formula  space group  case  theory  remark  result
Zr₂Sn  #65  -  HSE  -  mean density of states in a window of roughly ±0.2 eV centred on EF 0.533 states/eV per atom; GH 50.59 GPa; E_VRH 131.4 GPa; Poisson's ratio (Voigt–Reuss–Hill average) 0.299; polycrystalline longitudinal sound velocity 4.833 km s⁻¹; shear sound speed (polycrystalline) 2.590 km s⁻¹
Ta₄Ti₃  #191  -  HSE  -  mean density of states in a window of roughly ±0.2 eV centred on EF 0.996 states/eV per atom
Sr₂Ru₄Si₂AsP  #38  -3% uniaxial strain along [010]  GGA-PBEsol  -  mean density of states in a window of roughly ±0.2 eV centred on EF 0.478 states/eV per atom; σ_uniaxial (tensile > 0) -7.880 GPa
RuB₂  #59  -  r2SCAN+SOC  -  mean density of states in a window of roughly ±0.2 eV centred on EF 0.192 states/eV per atom
Ag₈Al  #139  +3% biaxial strain in the (110) plane, other dimensions held  GGA-PBEsol  -  mean density of states in a window of roughly ±0.2 eV centred on EF 0.288 states/eV per atom; energy relative to the unstrained structure 21.33 meV/atom; average in-plane stress (tensile positive) 6.351 GPa
AlPtNiZn  #119  -  LDA  -  mean density of states in a window of roughly ±0.2 eV centred on EF 0.343 states/eV per atom; mean Fermi velocity ⟨vF⟩ 7.139 10⁵ m/s
MgLaAuGa  #216  -  GGA-PBEsol  doubtful  mean density of states in a window of roughly ±0.2 eV centred on EF 0.465 states/eV per atom
NbVRh₂Pt₂Zn₂  #21  -  HSE  -  mean density of states in a window of roughly ±0.2 eV centred on EF 0.281 states/eV per atom; spin polarization P close to the Fermi level -12.91 %; maximum atom-resolved spin moment 1.600 Bohr magnetons
YZr₂Ni₂  #139  on the lattice of YTa2Ni2  HSE  -  mean density of states in a window of roughly ±0.2 eV centred on EF 0.885 states/eV per atom
In3SbTe2  I4/mmm  -  LDA  -  mean density of states in a window of roughly ±0.2 eV centred on EF 0.356 states/eV per atom
Zr2MoPd  P4/mmm  -  WC  -  mean density of states in a window of roughly ±0.2 eV centred on EF 0.674 states/eV per atom; mean Fermi velocity ⟨vF⟩ 3.758 10⁵ m/s
Ta₅MoSi₂  #115  -  HSE  -  mean density of states in a window of roughly ±0.2 eV centred on EF 0.739 states/eV per atom
Zn₂Al₃  #166  -  r²SCAN  -  mean density of states in a window of roughly ±0.2 eV centred on EF 0.329 states/eV per atom; ħω_p (directional average) 10.26 eV; in-plane Drude plasma frequency 10.14 eV; Drude plasma energy ħω_p along the c axis 10.48 eV; orientation-averaged ρλ product 6.564 10⁻¹⁶ Ω m²; (ρλ)_ab 6.579 10⁻¹⁶ Ω m²
TiSeTe  P3m1  on the lattice of MnSeTe  MS2  -  mean density of states in a window of roughly ±0.2 eV centred on EF 0.382 states/eV per atom; mean Fermi velocity ⟨vF⟩ 2.780 10⁵ m/s
Zr4AgZn3  P4/mmm  -  r²SCAN  -  mean density of states in a window of roughly ±0.2 eV centred on EF 0.501 states/eV per atom
RhCu₂  #71  -  MS1  -  mean density of states in a window of roughly ±0.2 eV centred on EF 1.038 states/eV per atom; mean Fermi velocity ⟨vF⟩ 3.199 10⁵ m/s
MgNiPtZn  #216  -  rMS-RPBEl  doubtful: the cells may be in different spin or electronic states, so their differences needn't come from the stated change  mean density of states in a window of roughly ±0.2 eV centred on EF 0.480 states/eV per atom; mean Fermi velocity ⟨vF⟩ 5.236 10⁵ m/s
Ag₂NiGeS₄  #82  -  vdW-DF2  -  mean density of states in a window of roughly ±0.2 eV centred on EF 0.491 states/eV per atom; spin polarization P close to the Fermi level -80.66 %; maximum atom-resolved spin moment 1.144 Bohr magnetons
WRu2  P-1  -  r²SCAN  -  mean density of states in a window of roughly ±0.2 eV centred on EF 0.715 states/eV per atom
Ag2CuAl3  Pm  -  BLYP  -  mean density of states in a window of roughly ±0.2 eV centred on EF 0.333 states/eV per atom
CuBi2CrO6  C2/m  -  GGA-PBEsol  -  mean density of states in a window of roughly ±0.2 eV centred on EF 0.337 states/eV per atom; spin polarization P close to the Fermi level 89.64 %; maximum atom-resolved spin moment 1.595 Bohr magnetons
AuAlS₂  #140  on the lattice of InAlS2  LAK  -  mean density of states in a window of roughly ±0.2 eV centred on EF 0.136 states/eV per atom
PtPd₂Si₂  #127  -  WC  -  mean density of states in a window of roughly ±0.2 eV centred on EF 0.189 states/eV per atom
Ru₂CuAl  #225  -  HISS  -  mean density of states in a window of roughly ±0.2 eV centred on EF 0.974 states/eV per atom; mean Fermi velocity ⟨vF⟩ 4.065 10⁵ m/s
Rh₃NiAl₄  #123  -  BEEF-vdW  -  mean density of states in a window of roughly ±0.2 eV centred on EF 0.421 states/eV per atom
Mg2Rh2P  P4/mbm  -  HSEsol  -  mean density of states in a window of roughly ±0.2 eV centred on EF 0.331 states/eV per atom
Cr₃C  #71  -  GGA-PBEsol  -  mean density of states in a window of roughly ±0.2 eV centred on EF 1.035 states/eV per atom; mean Fermi velocity ⟨vF⟩ 2.802 10⁵ m/s
LaZnCu₄  #216  on the lattice of LaAuCu4  r2SCAN+SOC  -  mean density of states in a window of roughly ±0.2 eV centred on EF 0.473 states/eV per atom
In₃As₂  #166  -  optB88-vdW  -  mean density of states in a window of roughly ±0.2 eV centred on EF 0.384 states/eV per atom
CaInAl  #189  -  LDA  doubtful  mean density of states in a window of roughly ±0.2 eV centred on EF 0.400 states/eV per atom
AuAgCu₂  #123  -  OFR2  -  mean density of states in a window of roughly ±0.2 eV centred on EF 0.262 states/eV per atom; mean Fermi velocity ⟨vF⟩ 8.847 10⁵ m/s
Pd2GeSb  Pmc21  on the lattice of Rh2GeSb  GGA-PBEsol  -  mean density of states in a window of roughly ±0.2 eV centred on EF 0.451 states/eV per atom